Computed values

At the HSE06 level, Zr on C's site in C (Fd-3m) (charge +1, spin 1/2, about Cs symmetry, nucleus: C with 4 C at 1.51 to 1.55 Å, 2.21 Å from the atom with the most spin, mean of 2 alike) shows an A(¹³C) principal value (smallest in magnitude) of 21.6 MHz, a principal ¹³C hyperfine coupling constant of intermediate magnitude of 21.7 MHz, a largest-magnitude principal component of the carbon-13 HFC tensor of 35.5 MHz and a core-polarization contribution to the ¹³C isotropic hyperfine coupling constant of -4.26 MHz.